Computed values

At the GFN1-xTB (tight binding) level, Si5C2Ge3 (I-4m2) (+1% biaxial strain in the (001) plane) shows a calculated band-gap energy of 0.0 eV.

At the DFT (LDA) level, AgNaHI (P4mm) (on the lattice of KNaHI) shows a calculated band-gap energy of 0.5 eV.